* Co3W (space group P-6m2), (20-23) face: r2SCAN surface energy 2.2 J/m²
* Sc4SiN3 (space group P6_3/mmc), (10-10) face: r2SCAN surface energy 1.5 J/m²
* Zn3Al2S6 (space group C2), (21-1) surface: r2SCAN surface energy 0.7 J/m²
* Ru2IrO6 (space group P321), (11-21) surface: r2SCAN surface energy 1.5 J/m²
* Fe8Co2Ga (space group C2/m), (010) surface: r2SCAN surface energy 2.4 J/m²
* W4LiNaO12 (space group Amm2), (100) face: r2SCAN surface energy 1.0 J/m²
* Sc6La17SrO36 (space group P1), (1-10) face: r2SCAN surface energy 1.0 J/m²
* TiZr3Sr4O12 (space group P-1), (1-12) face: r2SCAN surface energy 1.3 J/m²
* SnHf3 (space group P4_2/n), (100) face: r2SCAN+rVV10 surface energy 1.9 J/m²
* RhLu (space group Pm-3m), (110) face: r2SCAN surface energy 1.6 J/m²
* CuIrSc (space group Imma), (103) face: r2SCAN surface energy 2.0 J/m²
* SnGa2MgAs4 (space group I-4), (100) face: r2SCAN+rVV10 surface energy 0.9 J/m²
* Be3ZnTe4 (space group P-43m), (100) face: r2SCAN+rVV10 surface energy 0.8 J/m²
* CaPdTeO6 (space group P-31c), (2-1-12) surface: r2SCAN surface energy 1.4 J/m²
* Ag4TeSe2 (space group P1), (010) face: r2SCAN+rVV10 surface energy 0.5 J/m²
* ε-tantalum nitride (space group P-62m), (11-22) face: r2SCAN surface energy 2.7 J/m²
* YRhO3 (space group Pnma), (102) surface: r2SCAN surface energy 2.0 J/m²
* RuSb (space group Pnma), (011) surface: PBEsol surface energy 1.4 J/m²
* TiCaTeO6 (space group P312), (2-1-12) face: r2SCAN surface energy 1.0 J/m²
* Zn4Sr3Ge4 (space group Immm), (011) face: r2SCAN+rVV10 surface energy 1.0 J/m²
* Ti3C2P (space group P63/mmc), (20-21) surface: r2SCAN surface energy 2.0 J/m²
* Rb2GeS3 (space group C2/m), (110) face: r2SCAN surface energy 0.2 J/m²
* pyrochlore calcium pyrotantalate, (331) face: r2SCAN (remark: may be polar) surface energy 1.6 J/m²
* Bi4TeS5 (space group Cm), (40-1) face: r2SCAN+rVV10 surface energy 0.4 J/m²
* CaMn3P4O14 (space group P2_1/c), (010) face: r2SCAN+U surface energy 0.8 J/m²
* Ga2Sr3O6 (space group R-3), (3-1-21) face: r2SCAN (remark: may be polar) surface energy 1.0 J/m²
* AuTa2 (space group P4_2/mnm), (111) face: r2SCAN surface energy 2.5 J/m²
* Heusler SnZrPd2, (110) face: r2SCAN surface energy 1.4 J/m²
* AlNi2Lu2 (space group Immm), (011) face, no spin: r2SCAN+rVV10 surface energy 1.8 J/m²
* MgHfS3O12 (space group R3c), (02-21) face: r2SCAN surface energy 0.9 J/m²
* Ag3Y7 (space group P6_3mc), (30-31) face: r2SCAN surface energy 1.0 J/m²
* Sr2H3I (space group P-3m1), (10-11) face: r2SCAN+rVV10 surface energy 0.5 J/m²